At the HSE06 level, Cd3 Mg1 Se6 Zn2 (P1) (remark: doubtful: it includes the strain energy of another functional's geometry) shows an enthalpy of mixing ΔH_mix from the Cc end members Mg2ZnSe3 and Cd2ZnSe3 of 0.481 meV per atom.